We ran a mean-field microkinetic model on r2SCAN+rVV10//rev-vdW-DF2 (worse than guessing on published processes) on thermal-mode ALD Mo on Mo(321) (precursor: Mo(CO)6, co-reactant: O3) (doses: 10 Pa for 2 s then 100 Pa for 10 s, with 5 s purges) (remark: this model missed its lab check; the growth of metal is probably false, as such processes give oxides; every site acts as a step edge in the model; the model has no sink for the precursor's carbon, so any that stays limits growth; saturation is unsure, as dense layers rebuild the surface; unlimited, CVD-like growth from an endless supply of gas, with solid C favoured) and found that its net GPC (Mo, 400 °C) is 49000 atoms/nm².
When thermal ALD of MoSi2 films on a (10-11)-oriented, Si-terminated hexagonal MoSi2 substrate by successive exposures to MoO2Br2 and SiH3Cl (doses: 10 Pa for 2 s then 100 Pa for 10 s, with 5 s purges) is calculated with a mean-field microkinetic model on rev-vdW-DF2 (worse than guessing on published processes) (remark: this model missed its lab check; some by-products' volatility is assumed; saturation is unsure, as dense layers rebuild the surface; no growth of MoSi2, with solid SiO2 favoured; that may be false, as this functional puts deposition too far uphill; not yet steady), the net GPC (Mo, 200 °C) is 0.00 atoms/nm² and the net GPC (Si, 200 °C) is 0.0066 atoms/nm².